Formula	Symmetry	Case	Functional	Remark	Result
bare Ag(111)	-	ordered monolayer of the alcohol C4H10O (R-OH → RO* + ½ H2, R = butyl), 3.97 molecules per nm², 2 per cell	r²SCAN+rVV10 on rev-vdW-DF2 geometries	this kind of calculation missed its lab check; such changes were mostly too negative	Φ_coated − Φ_uncoated -0.71 eV
diamond (carbon)	-	W_C defect, charge q = 0, 2S = 2	PBEsol (partly with r²SCAN force constants) + T-matrix	not checked against measurements; leaves out scattering by the defect's spin or reorientation; from a small supercell, whose images affect the defect strongly	lowest phonon scattering resonance frequency (sharp or broad) from phase-shift analysis 4.1 THz
polar orthorhombic (Pca21) HfO2 with Ba on 3.12% of the cation sites and Mo on 3.12% of the cation sites	-	stress-free, one quasi-random Hf30BaMoO64 cell, uniform polarization reversal with the polar and spacer layers swapping roles	HSE06 on r²SCAN+rVV10 geometries	-	calculated energy gap (at the transition state) 3.83 eV
HfC	Fm-3m	Pd migration by the vacancy mechanism, on C's site, paired with a vacancy of C, rich limits set by the pure elements or spontaneous vacancies, ignoring other compounds	r²SCAN	this method missed its lab check; diffusion in real samples may be far faster	diffusion activation energy at the equilibrium vacancy concentration under Hf-rich conditions 3.59 eV; diffusion activation energy at the equilibrium vacancy concentration under C-rich conditions 5.03 eV
clean W(110) surface	-	surface W atom (bonded to 10 W, and to Ti and I of the adsorbate; level with the adsorbate-free surface's top heavy atom; one of 4 alike) beside reacted TiI4 (split into I3Ti (on W) and I (on W)), θ = 0.88 nm⁻²	r²SCAN ΔSCF on r²SCAN+rVV10 geometries	its lab check passed, but had no case like this; other products may be lower	binding energy of the W 4f7/2 photoemission line (zero at the Fermi level, calibrated using one measured line) 31.11 eV; W 4f7/2 BE shift from the substrate signal -0.29 eV; W 4f7/2 initial-state shift vs. the substrate line -0.20 eV; W 4f7/2 XPS shift due to final-state effects, measured from the substrate's own peak -0.09 eV
transition state for the gas-phase abstraction reaction Ga(CH3)3 + F → Ga(CH2)(CH3)2 + HF	-	doublet reaction channel	ωB97X-D3(BJ)	-	distance between the C and H atoms of the bond being broken 1.45 angstrom; Mayer bond order of the scissile carbon–hydrogen bond 0.43; bond-forming F···H distance 1.13 angstrom; Mayer bond order of the incipient F···H bond 0.49
InN (space group P6_3mc) doped with 8.9×10²⁰ cm⁻³ of C replacing 2.78% of the In atoms	-	q = 0 dopants in a periodic supercell, undoped-host r2SCAN lattice parameters, site symmetry Cs, scalar-relativistic	r²SCAN	not checked against measurements	rigid-band EF − E_CBM of the pure host at equal electron concentration 1.582 eV; Fermi-level density of states N(EF) for the same number of electrons in rigid host bands 1.7e+21 per eV per cm³
oxidative addition of CH4 to Rh(hfac)(CO)2 in the gas phase, giving RhH(hfac)(CH3)(CO)2	-	hfac: hexafluoroacetylacetonate	transition-state theory with Eckart tunneling on ωB97M-V//ωB97X-D3(BJ)	this method missed its lab check on rates; may be far slower at low pressure	log10 of the ratio of reaction rate to collision rate at 100 °C in the high-pressure limit -24.8; log10 of the ratio of reaction rate to collision rate at 200 °C in the high-pressure limit -20.2; log10 of the ratio of reaction rate to collision rate at 300 °C in the high-pressure limit -17.2; log10 of the ratio of reaction rate to collision rate at 400 °C in the high-pressure limit -15.1
substitutional Cl (on Co sites) at the Σ9 (221)[1-10] symmetric tilt grain boundary of cubic fluorite CoSi2	-	one impurity atom per 1.27 nm²	PBEsol	not checked against measurements	E_seg at the most stable segregation site, relative to a substitutional site in bulk CoSi2 (negative if bound) -0.07 eV
low-density non-crystalline InGaZnO4 (mass density 5.53 g/cm³)	-	O atom (bonded to 1 In, 1 Ga and 2 Zn; 3.92 Å from the defect) at an O vacancy with one H 4.3 Å away (charge +1; as H on metal; the missing O was bonded to 3 Ga and 1 Zn; the metals nearest to the vacant site are Ga at 2.1 Å, Zn at 2.2 Å, Ga at 2.4 Å, Ga at 2.5 Å and Ga at 3.1 Å)	HSE06 on r²SCAN geometries	such values missed their lab check; a learned potential made the glass; the structure isn't a minimum in HSE06	¹⁷O quadrupole coupling C_Q (eQV_zz/h) -2.06 MHz
amorphous Ga2O3	-	Ga atom (bonded to 5 O; 3.68 Å from the defect) at interstitial H (charge -1; as H on metal; nearest metals Ga at 1.5 Å, Ga at 2.6 Å, Ga at 2.6 Å, Ga at 2.7 Å and Ga at 3.4 Å)	r²SCAN	such values missed their lab check; a learned potential made the glass; usually not the lowest form at this charge	C_Q(⁷¹Ga) -12.6 MHz; EFG tensor asymmetry 0.20
N3 Ta4	I4/mmm	Sn_i defect, vacancy-ordered rock-salt structure	PBEsol on r²SCAN geometries	not checked against measurements	dissolution energy of Sn, referenced to bulk Sn 8.33 eV
OH⁻-mediated Si–Ge bond scission in the SiGe model cluster Si(GeH3)(OH)2-GeH3 in water	-	4 added explicit waters, c(etchant) = 1 mol/L, along the associative path	ωB97M-V/C-PCM//B3LYP-D4	this method missed its lab check; ωB97M-V's barriers for Ge and SiGe are far above those from measured etch rates	largest free energy barrier at 25 °C measured from the reactants or any preceding minimum 50.1 kJ/mol; log10 of the per-bond transition state theory rate in s⁻¹ at 25 °C in 1 M etchant 4.0
hydroxyl-covered monoclinic HfO2(001) with a bridging OH density of 7.6 × 10¹⁴ cm⁻²	-	C atom (in C11H24HfN3; bonded to 3 H and N; C-N 1.46 Å; one of 4 alike) of reacted HfCp(NMe2)3 (turned into C11H24HfN3 (with H from the slab, on Hf and O)), θ = 0.95 nm⁻²	r²SCAN on r²SCAN+rVV10 geometries	other products may be lower	Bader atomic charge q(C) in the electronic ground state 0.40 e; q_Bader(C) with the core hole (hole charge included) -0.76 e; screening electrons gained by the adsorbate with the core hole (Bader count, which overstates charge transfer) 0.12; spread of the C 1s initial-state shifts across like atoms (highest minus lowest) 0.43 eV
amorphous SiO2 bearing 2.1 trimethylsiloxy groups and 2.1 OH groups per nm²	-	etch step (*O)3Si(OH) + HF(g) + NH3(g) → (*O)3SiF + H2O(g) + NH3(g) (HF replacing OH, with NH3 as the proton's relay), Si site, reactant r(Si-O) = 1.60, 1.61, 1.62, 1.65 Å, rupture of the 1.62 Å bond, A_cell = 1.45 nm²	r²SCAN+rVV10	a proton is already shared or passed in the adsorbed state; one patch of a glass that a learned potential made; one site of one small amorphous model	barrier ZPE correction (referenced to the adsorbed initial state) 0.03 eV; zero-point vibrational energy (ZPVE) correction to the coadsorption energy of the two unreacted molecules 0.20 eV
hydrogenated amorphous silicon carbonitride (SiCN:H) with 21% H (modelled as Si46N32C26H28)	-	reaction Si-H + HCl → Si-Cl + H2 of one molecule with one Si-H bond, at one 1.49 Å bond picked as typical, with the attacked Si bonded to 1 H, 1 N and 2 C, and the leaving H to 1 Si, at the transition state	r²SCAN+rVV10	the glass is a bond-switching model; other bonds change too	imaginary-mode wavenumber with the rest of the host held rigid 220 cm-1; distance between the attacked Si and the leaving H 1.74 angstrom; Si–Cl_mol distance at the attacked Si 2.88 angstrom; separation of the migrating hydrogen from the molecule-derived chlorine 1.78 angstrom; distance between the leaving H and the transferred H 0.83 angstrom